{"formula": "stannite-type Cu2GeS4Zn", "xc": "r2SCAN with independent particles and HSE06's gap, at long wavelengths", "static birefringence Δn (IPA)": 0.121, "index of refraction n(λ → ∞) at the independent-particle level": 2.62, "observed": "Cu2GeS4Zn (phase not stated): refractive index = 2.65 (at 886 nm, at photon energy 1.4 eV)"}
{"formula": "ZnMnSi2O6", "sg": "C2/c", "case": "(13-1) surface", "xc": "r2SCAN+U", "surface formation energy [J m⁻²]": 1.06}